{"compound": "Rb2O", "space_group": "P-3m1", "method": "r2SCAN+rVV10", "net magnetic moment μ [μ_B/atom]": 0.00}